Calculated properties

harmonic transition-state theory on optB88-vdW//rev-vdW-DF2 predicts that the reaction Al(CH3)Cl* → Al(CH3)* + Cl* on Al/Ir-terminated IrAl(110) (remark: the same calculation in rev-vdW-DF2 missed its lab check on barriers) has a decadic logarithm of the forward rate coefficient in s⁻¹ at 200 °C of 10.0, a decadic logarithm of the forward rate coefficient in s⁻¹ at 300 °C of 10.5, a decadic logarithm of the forward rate coefficient in s⁻¹ at 400 °C of 10.8 and a base-10 logarithm of the per-site reverse rate constant in s⁻¹ at 300 °C and unit coverages of 11.4.
PBE0-D3(BJ) predicts that the gas-phase reaction HfCp2H2 → HfCp2H + H (remark: not checked against measurements) has a ΔH_diss(298 K) of the bond of 297.3 kJ mol⁻¹ and a ΔS of reaction at T = 298 K and p = 1 bar of 120 J/(mol K).